First-principles data

PBEsol predicts that HfV$_2$P (hafnium vanadium phosphide) (Cmcm) has a DOS near E$_F$ (about ±0.4 eV) of 0.579 states/eV per atom.
HSE06 gives a neutral vacancy on the antimony sublattice (VSb) in Ni9 Sb1 Si2 (P4/mmm) (48 atoms/cell) a DOS near E$_F$ (about ±0.4 eV) of 0.477 states/eV per atom.
r2SCAN gives NbNiGe (I4/mmm) a DOS near E$_F$ (about ±0.4 eV) of 0.615 states/eV per atom.
MS-B86bl predicts that MgLaRu intermetallic (P31m) has a DOS near E$_F$ (about ±0.4 eV) of 0.597 states/eV per atom.